| compound | space group | method | result |
|---|---|---|---|
| Rb$_{3}$Np$_{3}$VS$_{8}$ | R-3m | r²SCAN+rVV10 | on-site magnetic moment m_V 2.27 μ_B |
| ZrTaMo | Imma | r2SCAN meta-GGA | real permittivity ε′ at 633 nm 2.7; ε″(633 nm) 36 |
| C$_{15}$H$_{13}$ClN$_{2}$O$_{2}$ | Cc | r²SCAN+rVV10 | ⟨q$_{Bader}$⟩(C) 0.18 e; ⟨q$_{Bader}$⟩(H) 0.13 e; ⟨q$_{Bader}$⟩(O) -1.22 e; ⟨q$_{Bader}$⟩(N) -0.84 e; ⟨q$_{Bader}$⟩(Cl) -0.26 e |
| TiNiRhCu | Pmmm | r2SCAN meta-GGA | formation energy per atom -0.49 eV atom⁻¹ |
| NaBa3Ir2O9 | P63/mmc | r2SCAN meta-GGA | G 33.6 GPa; Young's modulus E 89.8 GPa; ν 0.34; density ρ 7.38 g/cm^3; bulk modulus of elasticity 91.2 GPa; universal anisotropy index A^U 1.1 |
| CsKYb2P2 | P4mm | r²SCAN+rVV10 | bulk elastic modulus 26 GPa |
| TlCuScS$_{3}$ | P2$_{1}$/m | r2SCAN meta-GGA | principal EFG component V$_{zz}$ at the Sc site 0.82 ×10²¹ V/m²; EFG asymmetry parameter η at the Sc site 0.60; size of the Sc NMR quadrupolar coupling C$_{Q}$ 4.35 MHz; highest zero-field quadrupole resonance frequency of the Sc nuclei 0.897 MHz |
| Ca$_{2}$Pd$_{7}$In$_{12}$ | P-6 | r2SCAN meta-GGA | per-atom electron population of the occupied Pd(4d) states 9.4; DOS-weighted average of E − E$_{F}$ over occupied Pd 4d states -3.29 eV; per-atom electron population of the occupied In(5s) states 1.1; DOS-weighted average of E − E$_{F}$ over occupied In 5s states -5.81 eV; per-atom electron population of the occupied In(5p) states 2.1; DOS-weighted average of E − E$_{F}$ over occupied In 5p states -3.28 eV |
| LaNi$_{2}$Al$_{3}$ | Cmcm | r2SCAN meta-GGA | per-atom electron population of the occupied Al(3p) states 2.3; DOS-weighted average of E − E$_{F}$ over occupied Al 3p states -3.22 eV |
| LiAcSbH | P3m1 | r²SCAN shifted to the HSE06 gap | calculated absorption onset energy minus bandgap 0.55 eV; energy at which direct absorption first reaches 10 per micrometre 2.70 eV; absorption coefficient at 589 nm from direct transitions 0.10 per μm; η$_{max}$ of an ideal 0.5 μm thick solar cell (direct transitions only) 11.5 % |
| NaLaNb$_{2}$O$_{7}$ | I-4m2 | r2SCAN meta-GGA | effective mass of conduction electrons within the a–b plane 0.38 m₀ |
| C$_{14}$H$_{10}$Br$_{2}$CuN$_{4}$ | P2$_{1}$/c | r²SCAN+rVV10 | principal EFG component V$_{zz}$ at the Cu site -7.54 ×10²¹ V/m²; EFG asymmetry parameter η at the Cu site 0.13; size of the Cu NMR quadrupolar coupling C$_{Q}$ 40.1 MHz; highest zero-field quadrupole resonance frequency of the Cu nuclei 20.1 MHz; principal EFG component V$_{zz}$ at the Br site 26.1 ×10²¹ V/m²; EFG asymmetry parameter η at the Br site 0.34 |